compound; space group; functional; optical absorption edge at 1 μm⁻¹ (direct transitions only) [eV]; calculated excess of the optical onset over the energy gap [eV]; optical absorption edge at 10 μm⁻¹ (direct transitions only) [eV]; direct absorption coefficient at 589 nm [per μm]; ideal PCE at 0.5 μm absorber thickness (direct transitions only) [%]
Ca4Si3O9(OH)2; Ama2; r2SCAN shifted to the HSE06 gap; 7.05; 0.45; 8.02; 0.00; 0.0
Cs2ZnBr4; P21/m; r2SCAN+rVV10 shifted to the HSE06 gap; 5.10; 0.09; 5.79; 0.00; 0.0
YAB (YAl3(BO3)4); R32; r2SCAN shifted to the HSE06 gap; 7.42; 0.05; 8.06; 0.00; 0.0
BaGeS3; P21/c; r2SCAN+rVV10 shifted to the HSE06 gap; 3.20; 0.28; 3.55; 0.00; 2.7
cadmium tin bromide (CdSn2Br6); R-3m; r2SCAN+rVV10 shifted to the HSE06 gap; 2.90; 0.12; 3.57; 0.00; 5.3
RbHgCl2F; P21/m; r2SCAN+rVV10 shifted to the HSE06 gap; 3.91; 0.11; 4.64; 0.00; 0.1
cadmium tin oxide (Cd2Sn3O8); C2/m; r2SCAN shifted to the HSE06 gap; 3.49; 0.58; 4.28; 0.00; 1.4
hexagonal perovskite CsCuCl3; P6122; r2SCAN+rVV10 shifted to the HSE06 gap; 2.77; 0.03; 2.96; 0.00; 7.3
Sn2IF3; C2221; r2SCAN shifted to the HSE06 gap; 3.55; 0.26; 3.96; 0.00; 1.0
C10H18O4; P-1; r2SCAN+rVV10 shifted to the HSE06 gap; 6.32; 1.38; 6.46; 0.00; 0.0
(NH4)2PO3F·H2O; P21/c; r2SCAN+rVV10 shifted to the HSE06 gap; 7.56; 0.73; 8.73; 0.00; 0.0
barium calcium palladium oxide (Ba3CaPdO6); R-3c; r2SCAN shifted to the HSE06 gap; 3.75; 0.24; 3.92; 0.00; 0.5
Cs2SiSe2S; C2/m; r2SCAN+rVV10 shifted to the HSE06 gap; 3.94; 0.34; 4.25; 0.00; 0.1
La3Ge6N11; P4bm; r2SCAN shifted to the HSE06 gap; 4.52; 0.26; 4.80; 0.00; 0.0
BiZnF5; C2/c; r2SCAN shifted to the HSE06 gap+SOC; 4.79; 0.03; 4.95; 0.00; 0.0
kröhnkite-type Na2Cd(SeO4)2·2H2O; -; r2SCAN shifted to the HSE06 gap; 6.00; 0.86; 6.51; 0.00; 0.0